DFT results

| formula | system | functional | remark | result |
|---|---|---|---|---|
| amorphous InGaZnO4 of low density (4.75 g/cm³) | In atom (with a share of the trapped electrons; neighbours O at 2.20, 2.21 and 2.22 Å; nearest metal In at 2.81 Å; 2.24 Å from the defect) at an O vacancy (charge 0; the missing O was bonded to 3 In and 1 Ga; nearest metals In at 2.0 Å, Ga at 2.0 Å, In at 2.2 Å, In at 2.5 Å and Zn at 3.5 Å) | r²SCAN | not checked against measurements; a learned potential made the glass; with the core hole its sign may differ | In 1s binding energy shift in the initial-state approximation, relative to the In mean in the pristine film 0.84 eV; In 1s BE shift (initial state only, same atom, defective minus pristine) 0.33 eV |
| organosilicate glass (SiCOH) with one methyl group to three Si (modelled as Si30C10O55H30) | reaction Si-CH3 + H2 → Si-H + CH4 of one molecule with one Si-CH3 bond, at one 1.84 Å bond picked for a low transition state, with the attacked Si bonded to 3 O and 1 C, and the leaving C to 3 H and 1 Si at angles of 109°, 110° and 115° to the bond | PBE0-D3(BJ) on r2SCAN+rVV10 geometries | barely checked against measurements; the glass is a bond-switching model; other bonds change too; probably about 0.2 eV too low, to judge by coupled cluster on molecules | barrier height ΔE‡ relative to the infinitely separated molecule and glass 2.86 eV; barrier height from the molecule's lowest-energy configuration adjacent to the bond 2.97 eV |
| titanium silicocarbide MAX phase | r²SCAN geometry | LAK + Boltzmann transport with a constant mean free path | the same calculation in r2SCAN missed its lab check | ordinary low-field Hall coefficient RH for B ∥ a at 295 K (negative for electrons) -3.09 ×10⁻¹⁰ m³/C; low-field ordinary RH (295 K, H ∥ c) 1.73 ×10⁻¹⁰ m³/C; orientationally averaged weak-field ordinary Hall coefficient at 295 K -1.48 ×10⁻¹⁰ m³/C |
| interstitial O in a stack of orthorhombic Hf0.5Zr0.5O2 between TiN(111) electrodes | 1.2 Å from the electrode's outer plane at interface 2, 6.3×10¹³ per cm² | HSE06 | one site in one model; the oxide holds a little charge at the Fermi level; run without spin; only its sign was checked against measurements | ΔΦB,n (> 0 when the effective work function increases) -0.01 eV |